r2SCAN ΔSCF on r2SCAN+rVV10 geometries gives a B atom (bonded to 3 Cl, and to N of the surface) of intact adsorbed BCl3 on bare cubic TaN(100), distorted (coverage 0.65 per nm²) (remark: its lab check passed, but had no case like this; the thin slab distorts; the surface is metastable, as it has a lower form; the slab is probably too thin, so it may be 0.4 eV off; a bond of the surface opens) a B 1s core-level binding energy (CLBE, Fermi-level reference, aligned to one measured peak) of 193.00 eV.

RPBE ΔSCF on r2SCAN+rVV10 geometries gives a B atom (in B2H5; bonded to 3 H and B, and to 3 Co of the surface) of the adsorbed product of the step B2H6 → H* + B2H5* (B2H6 dissociates at its B-H bond) on clean Co(0001) surface (coverage 1.19 per nm²) (remark: its lab check passed, but had no case like this; the product may have lower forms) a B 1s core-level binding energy (CLBE, Fermi-level reference, aligned to one measured peak) of 189.90 eV.